tetragonal B1 Be3 Co4 [P4/mmm]
functional: r2SCAN
mean imaginary dielectric constant ε₂ due to interband transitions at wavelengths of 800 to 2500 nm: 23

hexagonal Er1 Rh3 Si2 [P6/mmm]
functional: r2SCAN
mean imaginary dielectric constant ε₂ due to interband transitions at wavelengths of 800 to 2500 nm: 31

tetragonal Al1 Ge3 Ir4 Y2 [P4̄m2]
functional: r2SCAN
mean imaginary dielectric constant ε₂ due to interband transitions at wavelengths of 800 to 2500 nm: 31

HfMn2Si2 [I4/mmm]
functional: r2SCAN
mean imaginary dielectric constant ε₂ due to interband transitions at wavelengths of 800 to 2500 nm: 28

Y2CuGe3 [Fmmm]
functional: r2SCAN
mean imaginary dielectric constant ε₂ due to interband transitions at wavelengths of 800 to 2500 nm: 20

Nb4Rh3Ir [Pmmm]
functional: r2SCAN
mean imaginary dielectric constant ε₂ due to interband transitions at wavelengths of 800 to 2500 nm: 24

orthorhombic Bi1 Sb1 Ti1 [Fmmm]
functional: r2SCAN
mean imaginary dielectric constant ε₂ due to interband transitions at wavelengths of 800 to 2500 nm: 37

orthorhombic Cu1 Gd1 Ir1 [Imma]
functional: r2SCAN
mean imaginary dielectric constant ε₂ due to interband transitions at wavelengths of 800 to 2500 nm: 41

hexagonal Ga1 Sn3 Zr5 [P6₃/mcm]
functional: r2SCAN
mean imaginary dielectric constant ε₂ due to interband transitions at wavelengths of 800 to 2500 nm: 25

orthorhombic Mo2 Si6 Ti1 [C222]
functional: r2SCAN
mean imaginary dielectric constant ε₂ due to interband transitions at wavelengths of 800 to 2500 nm: 18

monoclinic C1 Ga1 La1 [C2/m]
functional: r2SCAN
mean imaginary dielectric constant ε₂ due to interband transitions at wavelengths of 800 to 2500 nm: 23

SrRh6Ge4 [P-6m2]
functional: r2SCAN
mean imaginary dielectric constant ε₂ due to interband transitions at wavelengths of 800 to 2500 nm: 36

monoclinic Ge1 P2 Sc6 Te3 [C2/m]
functional: r2SCAN
mean imaginary dielectric constant ε₂ due to interband transitions at wavelengths of 800 to 2500 nm: 5.6

Pd5ZnS [P4/mmm]
functional: r2SCAN
mean imaginary dielectric constant ε₂ due to interband transitions at wavelengths of 800 to 2500 nm: 46

orthorhombic Mo1 Ru1 Si1 [Pnma]
functional: r2SCAN
mean imaginary dielectric constant ε₂ due to interband transitions at wavelengths of 800 to 2500 nm: 48

monoclinic Ni4 Ti2 Zn3 [C2/m]
functional: r2SCAN
mean imaginary dielectric constant ε₂ due to interband transitions at wavelengths of 800 to 2500 nm: 39

tetragonal Pd9 Y2 Zn1 [P4/mmm]
functional: r2SCAN
mean imaginary dielectric constant ε₂ due to interband transitions at wavelengths of 800 to 2500 nm: 29

monoclinic B1 Ir1 Pt1 [P2₁/m]
functional: r2SCAN
mean imaginary dielectric constant ε₂ due to interband transitions at wavelengths of 800 to 2500 nm: 47

hexagonal Mn1 P1 Ru1 [P6̄2m]
functional: r2SCAN
mean imaginary dielectric constant ε₂ due to interband transitions at wavelengths of 800 to 2500 nm: 22

tetragonal Sc2 Si2 Zr1 [P4/mbm]
functional: r2SCAN
mean imaginary dielectric constant ε₂ due to interband transitions at wavelengths of 800 to 2500 nm: 34

RuRh2Ga4 [I4/mmm]
functional: r2SCAN
mean imaginary dielectric constant ε₂ due to interband transitions at wavelengths of 800 to 2500 nm: 31

tetragonal Cr1 Ni1 V2 [P4/mmm]
functional: r2SCAN
mean imaginary dielectric constant ε₂ due to interband transitions at wavelengths of 800 to 2500 nm: 41

monoclinic Pd1 Sn3 Y2 [Cm]
functional: r2SCAN
mean imaginary dielectric constant ε₂ due to interband transitions at wavelengths of 800 to 2500 nm: 43

Pd7AuAs2 [I4/mmm]
functional: r2SCAN
mean imaginary dielectric constant ε₂ due to interband transitions at wavelengths of 800 to 2500 nm: 34

orthorhombic Mo1 Pt6 Rh5 [Immm]
functional: r2SCAN
mean imaginary dielectric constant ε₂ due to interband transitions at wavelengths of 800 to 2500 nm: 101

Hf3SiC [Cmcm]
functional: r2SCAN
mean imaginary dielectric constant ε₂ due to interband transitions at wavelengths of 800 to 2500 nm: 20

tetragonal Ir1 Rh8 [I4/mmm]
functional: r2SCAN
mean imaginary dielectric constant ε₂ due to interband transitions at wavelengths of 800 to 2500 nm: 65

La2Ge2Si [C2/m]
functional: r2SCAN
mean imaginary dielectric constant ε₂ due to interband transitions at wavelengths of 800 to 2500 nm: 31

tetragonal Pd12 Sc1 Ti3 [P4/mmm]
functional: r2SCAN
mean imaginary dielectric constant ε₂ due to interband transitions at wavelengths of 800 to 2500 nm: 23

orthorhombic In3 Mg1 Y2 [Fmmm]
functional: r2SCAN
mean imaginary dielectric constant ε₂ due to interband transitions at wavelengths of 800 to 2500 nm: 29

tetragonal Au1 Co1 Y2 [P4/mmm]
functional: r2SCAN
mean imaginary dielectric constant ε₂ due to interband transitions at wavelengths of 800 to 2500 nm: 25

tetragonal La2 Pd1 Pt4 Si3 [P4̄m2]
functional: r2SCAN
mean imaginary dielectric constant ε₂ due to interband transitions at wavelengths of 800 to 2500 nm: 29